DFT results

Formula & System & Method & Remark & Result \\
\hline
Si (Fd-3m) with N on 0.781% of the Si sites (3.9×10²⁰ cm⁻³) & periodic array of neutral dopants, at the undoped r2SCAN lattice, site symmetry 3m, no spin-orbit coupling & TASK on r2SCAN geometries & not checked against measurements; another form is close in energy, and other methods may prefer it & valence-band shift ΔE$_{v}$ relative to the undoped crystal, aligned at the host cores -0.013 eV; Bloch character retained by the valence band edge 94 %; N contribution to the valence band maximum 1.0 %; spin splitting at the top of the valence band (E$_{minority}$ − E$_{majority}$) -0.011 eV \\
GaN (P63mc) with Zn on 2.78% of the Ga sites (1.2×10²¹ cm⁻³) & periodic array of neutral dopants, at the undoped r2SCAN lattice, no spin-orbit coupling & TASK on r2SCAN geometries & not checked against measurements & valence-band shift ΔE$_{v}$ relative to the undoped crystal, aligned at the host cores 0.157 eV; Bloch character retained by the valence band edge 81 %; Zn contribution to the valence band maximum 6.4 %; doping-induced conduction band edge shift (aligned at the host cores) 0.067 eV; spectral weight P$_{Km}$(k) of the conduction band edge state 100 %; CBM weight on Zn 0.6 % \\
germanium (space group Fd-3m) substitutionally doped with antimony to 8.1×10²⁰ atoms/cm³ (1.85 atomic percent) & periodically repeated neutral dopants, lattice constants fixed at the undoped r2SCAN values, no SOC, L-point conduction band edge & HSE06 on r2SCAN geometries & not checked against measurements & valence-band shift ΔE$_{v}$ relative to the undoped crystal, aligned at the host cores -0.070 eV; Bloch character retained by the valence band edge 99 %; Sb contribution to the valence band maximum 2.7 %; doping-induced conduction band edge shift (aligned at the host cores) -0.098 eV; spectral weight P$_{Km}$(k) of the conduction band edge state 99 %; CBM weight on Sb 3.5 % \\
hexagonal GaN (P63mc) in which Se substitutes for 2.08% of the N (dopant concentration 9.2×10²⁰ cm⁻³) & neutral dopants in a periodic supercell, undoped r2SCAN lattice parameters, without SOC & LAK on r2SCAN geometries & not checked against measurements & valence-band shift ΔE$_{v}$ relative to the undoped crystal, aligned at the host cores -0.014 eV; Bloch character retained by the valence band edge 98 %; Se contribution to the valence band maximum 1.9 %; doping-induced conduction band edge shift (aligned at the host cores) -0.017 eV; spectral weight P$_{Km}$(k) of the conduction band edge state 97 %; CBM weight on Se 0.6 % \\